Simulation summary

Formula  Space group  System  Method  Result  measured
PbSiGe$_{2}$  #160  substitutional gallium on the lead site (GaPb), 25% Ga-doped  DFT-r2SCAN  D(E) averaged from about 0.4 eV below to about 0.4 eV above E$_{F}$ 0.155 states/eV per atom  -
alpha-quartz silica(0001) surface  #152  7.4-Å-thick slab  DFT-PBE  mean nearest-neighbour (NN) spacing 1.592 Å; separation of the film's two opposite outermost atomic planes 6.664 Å; shortest interatomic contact 1.526 Å  -
TaNbMoP3  P3m1  neutral C interstitial, under +1% of biaxial strain in the (0001) plane, 24-atom cell  DFT-PBEsol  largest displacement of a host atom 0.122 Å  -
copper(I) chloride  #138  2D slab, 4L  DFT-HSE06  calculated minimum vertical band gap 3.755 eV  bulk CuCl (F-43m): band gap 3.3 eV (approximate)